methylated amorphous SiO2 (a model of SiOCH), with 2.8 Si-CH3 and 1.4 OH per nm², inhibitor layer of butyl(dimethylamino)dimethylsilane (bound by SiMe2(nBu)(NMe2) + H* → SiC6H15* + C2H7N), 1.45 nm² cell | optB88-vdW//r2SCAN+rVV10 (remark: r2SCAN+rVV10 missed its lab check on layers' densities and losses; another form might fill its gaps; one patch of a glass that a learned potential made; the slab may have a lower form) | θ_sat, until sites run out or further molecules gain over 0.5 eV less than the first: 0.7 molecules per nm²
Mo (110), bare, inhibitor layer of pentanenitrile (bound by BuCN → C5H8N* + ½ H2), lateral cell area: 1.54 nm² | optB88-vdW//r2SCAN+rVV10 (remark: r2SCAN+rVV10 missed its lab check on layers' densities and losses) | θ_sat, until sites run out or further molecules gain over 2.0 eV less than the first: 2.6 molecules per nm²
W (110), bare, inhibitor layer of FC6H4NH2 (bound by FC6H4NH2 → C6H5NF* + ½ H2), lateral cell area: 1.48 nm² | RPBE//r2SCAN+rVV10 (remark: r2SCAN+rVV10 missed its lab check on layers' densities and losses) | θ_sat, until sites run out or further molecules gain over 2.0 eV less than the first: 2.7 molecules per nm²
amorphous Al2O3 with 7.2 OH per nm², inhibitor layer of benzenethiol (bound by PhSH + OH* → C6H5S* + H2O), 1.11 nm² cell | ωB97M-V//r2SCAN+rVV10 (remark: r2SCAN+rVV10 missed its lab check on layers' densities and losses; one patch of a glass that a learned potential made; the full layer is unfavourable at 200 °C and 100 Pa; the slab has a lower form) | θ_sat, until sites run out or further molecules gain over 0.6 eV less than the first: 3.6 molecules per nm²